Computed values

| formula | space group | case | functional | remark | result |
|---|---|---|---|---|---|
| aqueous cleavage of the Si-C bond of Si(OH)₃-CH₂F (a cluster model of a low-k film, as made or after a plasma) by water | - | pure water, 3 explicit water molecules added, via the associative pathway | LC-ωPBE-D3(BJ)/SMD//B3LYP-D4 | this method missed its lab check | relative Gibbs energy of the pre-reactive complex (25 °C, separated reactants as zero) 10.7 kJ/mol; ΔG(INT) vs. separated reactants (adduct, 25 °C) 86.6 kJ/mol; relative Gibbs energy of TS2 at 25 °C (Si-C cleavage and 2 H transfers, separated reactants = 0) 188.8 kJ/mol; ΔG of the product complex vs. separated reactants (25 °C) -90.5 kJ/mol |
| bare (0001) surface of α-Al₂O₃ | - | surface O atom (bonded to 3 Al, and to C of the adsorbate; level with the adsorbate-free surface's top heavy atom) beside intact adsorbed HCHO, adsorbed at an areal density of 0.73/nm² | r2SCAN on r2SCAN+rVV10 geometries | - | net Bader charge of the oxygen atom in the ground state -1.41 e; final-state Bader charge of O, including the core-hole charge -0.84 e |
| α-cristobalite SiO₂(101) with a single-silanol density of 4.9 nm⁻² | - | band of the Si-O stretch of OH bonded to Ga and Si (mixed with the Si-O stretch of OH bonded to Hf and Si; one mode per cell) at the reacting site after the step Ga-O-H* + HfCl4 → Ga-O-HfCl3* + HCl (earlier: GaMe3 binds at O-H and loses Me as CH4, then H2O replaces the grafted group's Me with OH, releasing CH4 (twice)), 1.6 nm² surface cell | rev-vdW-DF2 | such values missed their lab check in r2SCAN+rVV10; the product may have lower forms | band position (harmonic approximation) 789 cm^-1 |
| Pd at an Ta site in a-Ru₃₇Ta₃₇N₂₆ | - | site-averaged | RPBE on r2SCAN geometries | not checked against measurements; a learned potential made the glass; only 2 sites gave a value; sites were chosen for an easy hop of the host's atom | migration barrier into a neighboring Ta vacancy 1.09 eV |
| monoclinic zirconium dioxide | - | Sr–vacancy defect pair (Sr_Zr–Vac_O), charge +1, spin 1/2, on the O site with 3 Zr at a mean 2.09 Å, about C1 symmetry, nucleus: Zr with 7 O at 2.03 to 2.26 Å, 2.17 Å from the atom with the most spin | DD-PBE0 on HSE06 geometries | this charge is never the stable one | quadrupole interaction constant eQV_zz/h for zirconium-91 15.3 MHz; net spin within the atom's Voronoi cell -0.006 electrons |
| HfF₄ (amorphous) | - | ligand transfer F* + Zn(C2H5)2 → C2H5* + ZnF(C2H5), which hands C2H5 to a top Hf atom (originally bonded to 6 F), 1.39 nm² supercell | transition-state theory on ωB97M-V//r2SCAN+rVV10 | r2SCAN+rVV10 missed its lab check on barriers; one site of one small amorphous model; the products lie above the transition state | log10(k/s⁻¹) from the adsorbed state at 150 °C 10.5; log10(k/s⁻¹) from the adsorbed state at 250 °C 10.8; log10(k/s⁻¹) from the adsorbed state at 350 °C 11.1 |
| bare zinc-blende ZnS(110) | - | etch step (*F)(*S)(*SH)ZnF → the surface without it + ZnF2(g) (ZnF2 leaving; once the site has reacted with 2 HF), 1.22 nm² cell | RPBE//r2SCAN+rVV10 | not checked against measurements; no saddle was found | activation energy barrier 0.48 eV |
| Rh(111) (clean surface) | - | ordered monolayer of the thiol C7H8S (R-SH → RS* + ½ H2, R = benzyl) | optB88-vdW on rev-vdW-DF2 geometries | this kind of calculation missed its lab check | surface coverage that minimizes the energy per molecule (out of 3.22, 4.02 and 4.6) 3.22 molecules/nm² |
| amorphous indium gallium oxide with an atomic In:Ga ratio of 2:1 | - | O atom (bonded to 3 In and 1 Ga; 2.76 Å from the defect) at an O vacancy holding two H (charge +2; as one H on metal and a hydroxyl; the missing O was bonded to 1 In and 2 Ga; nearest metals Ga at 2.0 Å, Ga at 2.1 Å, In at 2.4 Å, In at 3.0 Å and Ga at 3.7 Å) | DFT (r2SCAN) | not checked against measurements; a learned potential made the glass; without the cell's charged background, about 0.2 eV higher per unit of positive charge; with the core hole its sign may differ | initial-state chemical shift of the O 1s binding energy from its mean in the defect-free film 1.00 eV; defect-induced initial-state shift in the O 1s binding energy of the same atom 0.41 eV |
| amorphous Ga-Zn oxide (Ga:Zn = 1:5) | - | O atom (bonded to 4 Zn; 3.81 Å from the defect) at an O vacancy with one H 2.3 Å away (charge -1; as H on metal; the missing O was bonded to 1 Ga and 3 Zn; the metals nearest to the vacant site are Zn at 1.3 Å, Ga at 1.5 Å, Zn at 2.0 Å, Zn at 2.4 Å and Zn at 3.5 Å) | HSE06 on r2SCAN geometries | such values missed their lab check; a learned potential made the glass; metals trap two of the electrons, and in HSE06 such forms are almost never as stable as charge +1 | ¹⁷O quadrupolar coupling constant C_Q -2.31 MHz |
| the aqueous oxidation of the Ge-Ge bond of GeH(GeH3)(OH)-GeH3 (a cluster model of germanium) by peracetic acid with HF | - | 3 further explicit waters, etchant at 1 mol/L, its parts already together, multistep oxidation | PBE0-D3(BJ)/SMD//B3LYP-D4 | this method missed its lab check; the vibrations don't confirm a saddle | ΔG_TS1 referenced to the separate reactants (Ge–O bond making and H transfer, T = 25 °C) 42.7 kJ/mol |
| reaction Ir(cod)(Cp)* → Ir(cod)* + (Cp)* on Ir(111) precovered with 7.4 O per nm² | - | 1.61 nm² cell, cod: 1,5-cyclooctadiene | harmonic transition-state theory on optB88-vdW//rev-vdW-DF2 | the same calculation in rev-vdW-DF2 missed its lab check on clean surfaces' barriers; DFT didn't follow the whole path; may be too fast, as any rise to the separated fragments isn't counted | log10 of the forward rate coefficient in s⁻¹ at 200 °C -3.3; log10 of the forward rate coefficient in s⁻¹ at 300 °C -0.3; log10 of the forward rate coefficient in s⁻¹ at 400 °C 1.8 |
| zincblende boron nitride | - | vacancy–H defect pair (Vac_B–Hᵢ), charge 0, spin 1, about C3v symmetry, nucleus: B with 4 N at 1.56 Å, 2.89 Å from the atom with the most spin, mean of 3 alike | r2SCAN on HSE06 geometries | - | e²qQ/h for ¹¹B -0.01 MHz; net spin within the atom's Voronoi cell -0.002 electrons |
| germanium | Fd3̄m | ordered alloy with Ga substituting for 1 of 16 Ge atoms, R3m Ge₁₅Ga cell, zero net charge, [111] tensile loading, transverse and shear stresses relaxed | DFT (r2SCAN) | - | interatomic distance for the most elongated Ge–Ge neighbor pair under 12.5% tensile strain 2.712 angstrom; interatomic distance for the most elongated Ge–Ge neighbor pair under 15% tensile strain 2.779 angstrom; interatomic distance for the most elongated Ge–Ge neighbor pair under 17.5% tensile strain 2.860 angstrom; interatomic distance for the most elongated Ge–Ge neighbor pair under 18.6% tensile strain 2.904 angstrom; interatomic distance for the most elongated Ge–Ge neighbor pair under 20% tensile strain 2.953 angstrom; interatomic distance for the most elongated Ge–Ge neighbor pair under 22.5% tensile strain 3.054 angstrom |
| stack of two identically oriented GeI₂ monolayers in the AbC BcA arrangement | - | atomic planes listed from the bottom, A/B/C for anions and a/b/c for cations | rev-vdW-DF2 | not checked against measurements | valence-band maximum (VBM) vs. vacuum above the slab -5.979 eV; conduction band edge with respect to the vacuum level above the slab -3.943 eV |
| amorphous Ga2O3 | - | Ga atom (bonded to 5 O at 1.87 to 1.99 Å), defect-free, quenched sample 5 | HSE06 on r2SCAN geometries | such values missed their lab check; a learned potential made the glass | ⁷¹Ga quadrupolar coupling constant C_Q -8.0 MHz |